First-principles data

PBEsol on HSE06 geometries gives a vacancy of Ga in wurtzite GaN (P63mc) (charge -2, spin 1/2, about Cs symmetry, nucleus: Ga with 4 N at 1.95 to 1.96 Å, 3.49 Å from the atom with the most spin) (remark: the isotropic part lacks core polarization) an isotropic hf interaction constant a of ⁶⁹Ga of -7.86 MHz and an anisotropic part (A∥ − a$_{iso}$)/2 of the ⁶⁹Ga hyperfine interaction of 0.39 MHz.